Simulation summary

zb-Zn$_{0.67}$Mg$_{0.33}$O:Ce with Ce on 2.08% of cation sites and compensating cation vacancies on 2.08%, cell and ions relaxed to zero stress, single Zn$_{30}$Mg$_{16}$CeO$_{48}$ SQS cell by r2SCAN (remark: the same calculation in HSE06 missed its lab check) → calculated energy gap (counting any defect levels) 1.32 eV
C on O's site near the interface of amorphous Al2O3 on β-Ga2O3(-201), site 3.4 Å deep in the β-Ga$_2$O$_3$ layer from interface 1 by r2SCAN (remark: one site in one model; includes a wider rearrangement of the stack; an unsure charge correction; its depth differs with its charge; the same calculation in HSE06 missed its lab check) → (+4/+2) charge-state transition level above the valence-band edge of β-Ga$_2$O$_3$ 1.81 eV
the second transition state in the aqueous cleavage of the Si-H bond of Si(OH)3-H by F⁻ with NH4⁺, 3 further explicit waters, etchant at 1 mol/L, its parts already together, associative path; at this point: Si-H breaks and H transfer by ωB97M-V/SMD//B3LYP-D4 → Si-H WBO (bond to leaving group) 0.26, q$_{IAO}$(central Si) 1.88 e, IAO atomic charge on the departing H atom -0.28 e
θ-TaN(0001), with a full layer of NH in the places of the next N, Hf atom (in C6H18HfN3; bonded to 3 N, and to 3 N of the surface) of the adsorbed product of the step N-H* + Hf(NMe2)4 → N-Hf(NMe2)3* + HNMe2, coverage = 1.12/nm2 by r2SCAN ΔSCF on r2SCAN+rVV10 geometries (remark: its lab check passed, but had no case like this; an idealized termination; the program warned about the relaxation's electronic state; the slab is probably too thin, so it may be 0.4 eV off; its calibration, in a metal, may not carry over; the product may have lower forms; less sure for a transition metal in a compound) → Hf 4f7/2 core-level binding energy relative to E$_F$ (calibrated against one experimental peak) 15.07 eV
amorphous multicomponent oxide with In, Ga and Zn cations in a mole ratio of 1:1:2, Zn atom (bonded to 4 O; 3.79 Å from the defect) at an O vacancy holding one H (charge -1; as H on metal; the missing O was bonded to 1 In, 1 Ga and 1 Zn; nearest metals Ga at 1.7 Å, In at 2.2 Å, Zn at 2.4 Å, Zn at 3.1 Å and Zn at 3.2 Å) by r2SCAN (remark: not checked against measurements; a learned potential made the glass; it may ionize in a larger cell; metals trap two of the electrons, and in HSE06 such forms are almost never as stable as charge +1; without the cell's charged background, about 0.2 eV higher per unit of positive charge; with the core hole its sign may differ) → Zn 1s XPS binding energy shift (initial-state approximation) referenced to the mean of all Zn sites in the defect-free film -0.04 eV, ΔE$_B$(Zn 1s, initial state) with respect to the same site in the defect-free cell 0.00 eV
gas-phase reaction of Pt(CH$_3$)$_2$(CO)$_2$ with HI giving the oxidative-addition product PtH(CH$_3$)$_2$I(CO)$_2$ by CCSD(T)//ωB97X-D3(BJ) (remark: the same calculation in ωB97M-V missed its lab check on activation energies; its basis overbinds saddles with such heavy atoms, so the barrier is probably too low) → activation enthalpy at 298 K relative to the separated reactants on the singlet surface 66.3 kJ/mol
β-Si3N4(0001) with 6.0 F and 6.0 NH per nm², surface F atom (bonded to Si, and to Hf of the adsorbate; level with the adsorbate-free surface's top heavy atom) beside intact adsorbed Hf(OMe)4, coverage 0.67 per nm² by PBEsol ΔSCF on r2SCAN+rVV10 geometries (remark: its lab check passed, but had no case like this; at best metastable, as a reacted form is lower) → F 1s binding energy (referenced to the vacuum level of the adsorbate-free surface, calibrated to one measured line) 692.21 eV
hydroxylated monoclinic HfO2(-111), with 2.3 terminal OH, 2.3 bridging OH and 2.3 H2O per nm², F atom (bonded to Mo; accepting an H bond from O) of intact adsorbed MoF6, coverage 0.76 per nm² by PBEsol ΔSCF on r2SCAN+rVV10 geometries (remark: not checked against measurements; a bond of the surface opens; less sure, as electrons probably drifted into a level that the hole pulls down) → E$_B$(F 1s) − E$_B$(F 1s, F bonded to Mo in MoF$_6$ gas) -2.99 eV
gaseous Zn(NEt2)2, name: bis(diethylamido)zinc by G0W0@ωB97X-D3(BJ)//ωB97X-D3(BJ) (remark: not checked against measurements) → BE of occupied level 20 (levels counted from the highest, degeneracies grouped) 19.5 eV, BE of occupied level 21 (levels counted from the highest, degeneracies grouped) 20.0 eV, BE of occupied level 22 (levels counted from the highest, degeneracies grouped) 22.8 eV, BE of occupied level 23 (levels counted from the highest, degeneracies grouped) 24.3 eV, BE of occupied level 24 (levels counted from the highest, degeneracies grouped) 27.0 eV
pyridine adsorbed on bare tetragonal W2N(001), of the β-Mo2N type, molecular adsorption, coverage 0.68 nm⁻² by r2SCAN+rVV10 (remark: the surface is metastable, as it has a lower form) → Bader charge on the adsorbate (net, positive for electron loss) -1.26 e, Φ(with adsorbate) − Φ(without adsorbate) -0.18 eV
aqueous Ge–Ge bond scission in the Ge model cluster GeH$_2$(GeH$_3$)–GeH$_3$ by HF, with 4 extra water molecules treated explicitly, 1 mol L⁻¹ etchant, direct pathway involving no adduct by ωB97M-V/SMD//B3LYP-D4 (remark: this method missed its lab check; a structure keeps a stray imaginary mode; ωB97M-V's barriers for Ge and SiGe are far above those from measured etch rates) → Gibbs free energy of activation ΔG‡ at 25 °C for the greatest climb from the reactants or any previously reached minimum 152.4 kJ/mol, log10(k$_{Eyring}$/s⁻¹) per bond at 25 °C with 1 mol/L etchant -13.9, log10 of the bimolecular Eyring rate constant per bond (L mol⁻¹ s⁻¹, 25 °C, dilute limit) -13.9
Pd4 on S-deficient monolayer MoS$_2$ (freestanding, one S vacancy per 16 top S sites), lowest-lying isomer found, unreacted with the support by rev-vdW-DF2 (remark: the same calculation in r2SCAN+rVV10 missed its lab check; each separated part has a vacancy of its own; the flat form isn't level) → energy released per atom when isolated adatoms aggregate into the cluster (positive if exothermic) -1.17 eV, energy to remove one atom from the cluster as an isolated adatom -1.33 eV, E_2 + E_2 − E$_N$ (adsorbed clusters, N the total number of atoms) -1.11 eV
4H-SiC (P6$_3$mc), complex formed by a C-site vacancy and a substitutional vanadium impurity at the Si site, global-minimum configuration found for each charge state by HSEsol (remark: the spin is unsure; not checked against measurements) → lowest principal elastic dipole moment at charge 0 (positive sign: defect expands the lattice) -10.6 eV, second-largest principal component of the elastic dipole tensor for charge state 0 (positive if the defect expands the lattice) -3.3 eV, P$_1$ in the 0 charge state (elastic dipole principal values ordered P$_1$ ≥ P$_2$ ≥ P$_3$, positive for dilatation of the crystal) 7.9 eV
Al$_2$O$_3$/Ge(001) stack, O atom (bonded to 2 Al at 1.88 to 1.93 Å and 1 Ge at 1.89 Å; 3.4 Å from the defect's centre; 1.2 Å into the amorphous Al2O3 from the interface) at a Ge dangling bond (backed by three Ge) with N in place of the Ge (charge 0; 1.1 Å into the Ge from the interface) in a stack by HSE06 ΔSCF (remark: atoms' shifts narrowly missed their lab check; one small model of the interface) → O 1s binding energy shift relative to the average inside the defect-free amorphous Al$_2$O$_3$ -0.44 eV
AlN(10-10), with one OH on each top Al and one H on each top N, band of the bend of NH bonded to three Al (mixed with the Mo-O stretch of O bonded to Mo; the highest in wavenumber of 3 such; one mode per cell) at the reacting site after the step O-H* + MoO2Cl2 → O-MoO2Cl* + HCl, 0.9 nm² cell by r2SCAN+rVV10 (remark: not checked against measurements; the product may have lower forms) → per-cell infrared absorption intensity for light polarized normal to the surface 1.1 km/mol
C (Fd$\bar{3}$m), complex formed by substitutional Mg and substitutional Be, charge 0, spin 1, about C3v symmetry, nucleus: C with 4 C at 1.53 to 1.55 Å, 2.38 Å from the atom with the most spin, mean of 3 alike by r2SCAN on HSE06 geometries → atomic spin population (Voronoi partitioning) 0.032 electrons
gaseous Zr(OiPr)3, name: triisopropoxozirconium by binary-encounter-Bethe (BEB) theory on G0W0 levels//ωB97X-D3(BJ) (remark: not checked against measurements) → total electron-impact ionization cross section at 8 eV 0.538 Å², total electron-impact ionization cross section at 10 eV 1.01 Å², total electron-impact ionization cross section at 12 eV 2.33 Å², total electron-impact ionization cross section at 15 eV 5.86 Å², total electron-impact ionization cross section at 20 eV 14.0 Å², total electron-impact ionization cross section at 30 eV 25.6 Å²
Sr-site co-substituted SrZrO$_3$ perovskite (1 Bi + 1 Li, 8-f.u. cell), most stable configuration found, stress-free, Pm symmetry, pseudocubic setting (a ≤ b ≤ c) by LDA (remark: not checked against measurements) → unit-cell edge length a 4.029 Å, lattice constant b 4.042 Å, c lattice parameter 4.047 Å, cell volume per formula unit 65.90 Å3, average cation–anion–cation bond angle between linked octahedra 151.6 °, max. cell-angle deviation from 90° 1.0 °
crystalline InAlP$_2$ (P-4m2) with 6.8×10²⁰ cm⁻³ of Be impurities at 6.25% Al-site occupancy, periodically doped ordered alloy, neutral impurities, r2SCAN cell parameters from before doping, excluding SOC by LAK on r2SCAN geometries (remark: not checked against measurements) → VBM position above E$_F$ in the charged, jellium-compensated undoped cell with the same hole count 0.199 eV
SiHCl$_3$* → SiHCl$_2$* + Cl* on Ni/Si-terminated NiSi(111) with 1.9 (EtCp) per nm² already adsorbed, supercell area of 1.54 nm² by r2SCAN+rVV10//rev-vdW-DF2 (remark: the same calculation in rev-vdW-DF2 missed its lab check on clean surfaces' barriers; the layer rearranges into a higher form than its reference, and a lower one may exist) → transition-state energy relative to the adsorbed reactant 1.10 eV, activation energy of the reverse reaction from the separately adsorbed products 2.74 eV, transition-state level on the energy profile, with the gas-phase reactant as zero 0.57 eV
amorphous In$_2$O$_3$, In atom (bonded to 5 O at 2.05 to 2.21 Å), defect-free, melt-quenched sample 6 by LAK on r2SCAN geometries (remark: such values missed their lab check, which had only other elements; a learned potential made the glass) → C_Q(¹¹⁵In) -179 MHz
gaseous TaF5(NCMe), name: (acetonitrile)pentafluorotantalum by G0W0@ωB97X-D3(BJ)//ωB97X-D3(BJ) (remark: not checked against measurements) → BE of occupied level 1 (levels counted from the highest, degeneracies grouped) 13.7 eV, BE of occupied level 2 (levels counted from the highest, degeneracies grouped) 14.1 eV, BE of occupied level 3 (levels counted from the highest, degeneracies grouped) 14.4 eV, BE of occupied level 4 (levels counted from the highest, degeneracies grouped) 14.7 eV, BE of occupied level 5 (levels counted from the highest, degeneracies grouped) 15.1 eV, BE of occupied level 6 (levels counted from the highest, degeneracies grouped) 15.9 eV
a-GeSe$_2$, reaction Ge-Se + HF → Ge-F + H-Se of one molecule with one Ge-Se bond, attack at the Ge of one GeSe4 unit, 2.38 Å bond taken as typical, leaving Se shared by 2 Ge with a bridging angle of 80° by r2SCAN on r2SCAN+rVV10 geometries (remark: not checked against measurements; a learned potential made the glass) → energy of the pre-reaction complex relative to the gas-phase molecule and the bare glass -0.24 eV
the reaction Mo((CH3)3CN)2(N(CH3)2)2* → Mo((CH3)3CN)2(N(CH3)2)* + N(CH3)2* on Si-terminated tetragonal MoSi2(112) precovered with 1.8 (CH3)3CN per nm², 1.65 nm² cell by optB88-vdW//rev-vdW-DF2 (remark: the same calculation in rev-vdW-DF2 missed its lab check on clean surfaces' barriers; the barrier may be far too high, as the path may not begin at the reactant's lowest pose; the surface itself rearranges; the layer rearranges into a higher form than its reference, and a lower one may exist; the clean surface was searched harder than the layer) → change in transition-state energy from the clean surface, with both energies relative to the gas 2.09 eV
H-terminated GaN(0001) apart from the reaction site, reaction NH3(g) + C2H5* → NH2* + C2H6(g) (exchange with a surface group; the molecule's H atom bonds to the surface group's C atom, and the rest of the molecule stays on the surface) at a surface Ga atom, 0.75 ML H coverage, H on an adjacent Ga, 1.05 nm² surface cell by transition-state theory on rev-vdW-DF2//r2SCAN+rVV10 (remark: not checked against measurements; the barrier may be largely the molecule's release from another site) → base-10 logarithm of the per-site rate (s⁻¹, per free site) of barrier crossing from the gas at 1 Torr and 700 °C 3.4, base-10 logarithm of the per-site rate (s⁻¹, per free site) of barrier crossing from the gas at 1 Torr and 900 °C 3.3, base-10 logarithm of the per-site rate (s⁻¹, per free site) of barrier crossing from the gas at 1 Torr and 1100 °C 3.2, log10[k(700 °C)/s⁻¹], starting from the adsorbed state 5.6, log10[k(900 °C)/s⁻¹], starting from the adsorbed state 6.8, log10[k(1100 °C)/s⁻¹], starting from the adsorbed state 7.7
Ti silicate Si-O scission by F⁻(aq) (cluster model SiF$_3$-OTi(OH)$_3$), 1 M etchant, 3 more waters treated explicitly, associative channel, distinct from the lowest-lying path found by r2SCAN-D4/SMD//B3LYP-D4 (remark: this method missed its lab check; the metal has fewer neighbors than in many solids, so may react far more easily than its film; the metal may hold too few waters; forms with a further bridge, which can be much lower, were left out) → Gibbs free energy of activation ΔG‡ at 25 °C for the greatest climb from the reactants or any previously reached minimum 45.6 kJ/mol
α-cristobalite SiO$_2$(101) surface with 4.9 single silanol groups per nm², band of the O-H stretch of weakly hydrogen-bonded OH bonded to Si (the higher in wavenumber of 2 such; 2 modes per cell) at the reacting site after the step O-MoOCl3* + H → O-MoOCl2* + HCl (earlier: MoOCl4 binds at O-H and loses Cl as HCl), 1.6 nm² surface cell by r2SCAN+rVV10 (remark: such values missed their lab check in r2SCAN+rVV10; the product may have lower forms) → position of the band's lowest-lying mode in the harmonic approximation 3737 1/cm, max. harmonic freq. in the band 3769 1/cm
single Au adatom on Ge(100)-(2×1):H (1 H per Ge dimer atom) by rev-vdW-DF2 (remark: the same calculation in r2SCAN+rVV10 missed its lab check on metal adatoms; the adatom is metastable, as it's lower once it enters or rearranges the surface) → E$_{ads}$ (vs. isolated atom, negative = bound) -2.086 eV
CH$_3$CH(CH$_3$)C(CH$_3$)CH$_3$(ads) → CH$_3$C(CH$_3$)C(CH$_3$)CH$_3$(ads) + H(ads) on RuAl(110) with mixed Al/Ru termination by rev-vdW-DF2 (remark: not checked against measurements) → ΔE of reaction with adsorbates at infinite separation -0.63 eV
tetragonal PbTiO$_3$ (P4mm), substitutional Be impurity at the Pb site by DD-RSH-CAM (remark: this charge state isn't settled) → nearest-neighbour Be–O distance, charge state +2 1.51 Å, magnitude of the Be displacement from its lattice site for defect charge +2 1.29 Å, nearest-neighbour Be–O distance, charge state 0 1.57 Å, magnitude of the Be displacement from its lattice site for defect charge 0 1.42 Å
Co (Fm$\bar{3}$m), under uniaxial tension along [100], all other stress components relaxed by r2SCAN (remark: not checked against measurements; in PBEsol an instability sets in before the peak) → critical engineering strain ε$_c$ at peak tensile stress 42.5 %
ordered Hf$_{0.5}$Zr$_{0.5}$O$_2$ (Pc), complex formed by the H interstitial and a substitutional La impurity at the Hf site, polar orthorhombic phase, Hf and Zr in alternate (001) planes, charge +1, spin 1/2, about C1 symmetry, nucleus: O with 1 O at 2.07 Å, 1 Hf at 2.09 Å, 1 Zr at 2.11 Å and 1 La at 2.31 Å, with the most spin by r2SCAN on HSE06 geometries (remark: a lower, rearranged state exists; in a test radical the isotropic part was over 25% off the all-electron value) → isotropic ¹⁷O HFCC -82.4 MHz, axial component of the ¹⁷O hyperfine tensor, (A∥ − A$_{iso}$)/2 -80.1 MHz